Computed values

PtSi in contact with Si(110), with interfacial In was studied in r2SCAN, where its interfacial energy equals 0.72 J m⁻².

La2Sn5 on CdTe(110) was studied in r2SCAN, where its interfacial energy equals -0.17 J m⁻².